Simulation summary

Task: estimate the RPBE result for a single ruthenium adatom on Cu(111) whose surface layer is a quarter Sn (remark: not checked against measurements; functionals disagree on its spin; the added element's arrangement is assumed).
Answer: Ed (hopping, easiest direction) 0.416 eV and exchange-mechanism migration barrier of the adatom at the surface 0.854 eV

Q: What does GGA-PBEsol give for a single Ir adatom on a pseudomorphic Ir monolayer on Ru(0001) (remark: not checked against measurements; the added element's arrangement is assumed)?
A: The Ed (hopping, easiest direction) is 0.382 eV.

Q: What does RPBE give for an isolated Mo adatom on a monolayer of Pd grown pseudomorphically on Mo(110) (remark: not checked against measurements; functionals disagree on its spin; the added element's arrangement is assumed)?
A: The Ed (hopping, easiest direction) is 0.325 eV and the exchange-mechanism migration barrier of the adatom at the surface is 0.614 eV.

Q: What does RPBE give for a single Zn adatom on the Co(0001) surface (remark: the same calculation in r2SCAN+rVV10 missed its lab check on barriers)?
A: The Ed (hopping, easiest direction) is 0.048 eV.